1. low-density amorphous structure of InGaZnO₄ at 4.75 grams per cubic centimetre, O atom (bonded to 2 In and 1 Ga at 1.84 to 2.12 Å), quenched, defect-free, sample ID 5: HSE06 on r2SCAN geometries (remark: such values missed their lab check; a learned potential made the glass) C_Q (e²qQ/h) of ¹⁷O 5.42 MHz
2. amorphous Ga-Zn mixed oxide with a molar Ga-to-Zn ratio of 1:5, Zn atom (bonded to 4 O; 2.79 Å from the defect) at interstitial H (charge -1; as H on metal; nearest metals Ga at 1.6 Å, Zn at 2.0 Å, Zn at 2.8 Å, Zn at 2.9 Å and Zn at 3.1 Å): HSE06 on r2SCAN geometries (remark: such values missed their lab check; a learned potential made the glass; usually not the lowest form at this charge; includes a lasting rearrangement of the glass) nuclear quadrupole coupling constant C_Q of ⁶⁷Zn -8.0 MHz
3. H interstitial in amorphous In-Ga-Zn-O (In:Ga:Zn = 4:1:1), q = -1, d(H–In) = 1.82, 2.12 Å, d(H–Zn) = 2.24 Å, nearest H···O = 2.36 Å: r²SCAN (remark: a learned potential made the glass; this method's wavenumbers just missed their lab check) largest harmonic wavenumber of the hydrogen vibrations 1598 1/cm, Bader charge on H -0.47 e
4. near-interface oxygen vacancy at the Al₂O₃/In₀.₅Ga₀.₅As(001) interface with cation termination, 4.5 Å into the amorphous Al2O3 from interface 2, the lower cation-terminated (001) face of In0.5Ga0.5As against Al2O3, at a site bonded to 3 Al: HSE06 (remark: one site in one model; shallow levels aren't counted; a lower structure may be missing) thermodynamically stable charge state for all Fermi levels in the In₀.₅Ga₀.₅As gap 2 e
5. surface reaction NH₃_ads + Br_ads → NH₂_ads + HBr_ads on Si-terminated NbSi₂(101̄2): rev-vdW-DF2 stretched N-H bond length in the TS geometry (bond breaking) 1.63 angstrom, TS H···Br distance (bond formation) 1.56 angstrom, rigid-slab imaginary frequency at the first-order saddle point, given as a positive number 343 1/cm, net adsorbate charge at the transition state from Bader analysis -0.70 e, zero-point energy contribution to the forward activation barrier -0.18 eV
6. Pd adatom on a free-standing 1H-MoS₂ monolayer with a nearest-neighbour S divacancy in the top layer, adsorption geometry, approach from the underside: r2SCAN+rVV10 (remark: this method missed its lab check) Δz from the sheet mid-plane (positive upward) -2.82 angstrom
7. interstitial H in amorphous In-Ga-Zn oxide (In:Ga:Zn = 4:2:3): DD-PBE0 (remark: a learned potential made the glass; not checked against measurements) width (standard deviation) of the distribution of (+1/-1) transition levels over sites (charge -1 limited to the hydride form) 0.22 eV
8. Ni(acac)2 adsorbed on Al/Ni-terminated NiAl(110), acac: acetylacetonate: r2SCAN+rVV10//rev-vdW-DF2 (remark: the same calculation in rev-vdW-DF2 missed its lab check on binding energies) adsorption Gibbs free energy ΔG_ads(T, p) at T = 200 °C and p = 10 Pa, harmonic approximation -1.00 eV, adsorption Gibbs free energy ΔG_ads(T, p) at T = 300 °C and p = 10 Pa, harmonic approximation -0.72 eV, adsorption Gibbs free energy ΔG_ads(T, p) at T = 400 °C and p = 10 Pa, harmonic approximation -0.45 eV
9. freestanding (1̄01)-oriented monoclinic ZrO₂ (P21/c) thin film with a thickness of 8 cation layers, ε∥ = +1.5% (biaxial), no surface passivation: HSE06 on r2SCAN+rVV10 geometries (remark: not checked against measurements; the k-mesh can miss a band edge) electron affinity E_vac − EC (bulk EC, avg. of both faces) 1.96 eV
10. Si-O scission by HF with HCl (aqueous, SiO₂ modeled as the cluster Si(OSiH₃)₃-OH), 3 additional explicit water molecules, 1 M preassociated etchant, alternative associative pathway, not the lowest path found: PBE0-D3(BJ)/SMD//B3LYP-D4 (remark: this method missed its lab check) activation free energy at 25 °C (largest rise from the reactants or any earlier minimum) 74.8 kJ mol⁻¹
11. wurtzite GaN [P63mc], F on N's site next to Mg on Ga's site, charge +1, atom: Mg with 3 N at 1.99 to 2.01 Å and 1 F at 2.05 Å, part of the defect: HSE06 ΔSCF on r2SCAN geometries (remark: such values missed their lab check, which had only other elements; the frozen core may make Mg's shifts 10 to 20% too large) Mg 2p BE shift referenced to the magnesium-on-gallium defect with charge -1 1.65 eV
12. amorphous SiO₂ with 4.1 OH/nm², band of the O-H stretch of OH bonded to Si (2 modes per cell) at the reacting site before the step O-H* + SiMe2(NMe2)2 → O-SiMe(NMe2)2* + CH4, 1.5 nm² per periodic cell: PBEsol (remark: such values missed their lab check in r2SCAN+rVV10; one small patch, and a learned potential made the glass) intensity-weighted ⟨ν̃_harm⟩ 3743 1/cm
13. hydroxylated anatase TiO2(001), with 4.7 terminal OH per nm², surface O atom (bonded to H and Ti; accepting an H bond from O, donating an H bond to O; 0.1 Å below the surface's top heavy atom; O-Ti 1.77 Å; one of 3 alike): r2SCAN ΔSCF on r2SCAN+rVV10 geometries (remark: the real surface's full reconstruction is left out) O 1s XPS binding energy on the vacuum scale with single-line experimental calibration 536.17 eV, O 1s relative binding energy (substrate line set to zero) 0.52 eV, O 1s BE shift from the substrate line (initial-state part only) -0.39 eV, final-state (screening) contribution to the O 1s binding energy shift from the substrate line 0.91 eV
14. monoclinic P21/c ZrO₂ with Si replacing 12.5% of the cations, the Si filling neighbouring cation planes one after another, normal to the polar phase's c axis, fully relaxed Zr₂₈Si₄O₆₄ supercell: PBEsol (remark: not checked against measurements; the monoclinic phase is strongly distorted) shortest cell edge in the pseudocubic setting 5.029 angstrom, middle pseudocubic lattice parameter 5.129 angstrom, longest pseudocubic lattice constant 5.357 angstrom
15. reactant complex of the gas-phase reaction HfCpCl3 + Si(OH)2(OSiH3)2 → Hf(OSi(OH)(OSiH3)2)CpCl2 + HCl, singlet; second reactant: a molecular model of a geminal silanol; surface modeled: silica: PBE0-D3(BJ)//ωB97X-D3(BJ) (remark: not checked against measurements) enthalpy minus the summed enthalpies of the isolated reactants, all at 298 K -61.5 kJ mol⁻¹
16. the reaction NH3* + I* → NH2* + HI* on Si-terminated hexagonal MoSi2(10-11): RPBE//rev-vdW-DF2 (remark: not checked against measurements; the surface itself rearranges) reaction energy at infinite separation of the adsorbed species 0.86 eV